Computed values

## clean TiN(100), surface Ti atom (bonded to 5 N, and to F of the adsorbate; level with the adsorbate-free surface's top heavy atom; one of 4 alike) beside the adsorbed product of the step WF6 → WF5* + F*, surface concentration Γ = 0.86 nm⁻²
RPBE ΔSCF on r²SCAN+rVV10 geometries results
remark: its lab check passed, but had no case like this; the program warned about the relaxation's electronic state; its calibration, in a metal, may not carry over; the product may have lower forms
Ti 2p3/2 core-level binding energy relative to EF (calibrated against one experimental peak): 454.81 eV

## chlorinated rutile TiO2(110), with 2.6 terminal Cl and 2.6 bridging Cl per nm², surface Ti atom (bonded to 5 O, and to F of the adsorbate; 2.4 Å below the adsorbate-free surface's top heavy atom) beside reacted F2 (split into 2 × F (on Ti)), surface concentration Γ = 0.87 nm⁻²
r²SCAN ΔSCF on r²SCAN+rVV10 geometries results
remark: its lab check passed, but had no case like this; its calibration, in a metal, may not carry over; other products may be lower; less sure for a transition metal in a compound
Ti 2p3/2 core ionization energy (relative to the vacuum level of the surface with no adsorbate, calibrated using one experimental peak): 464.27 eV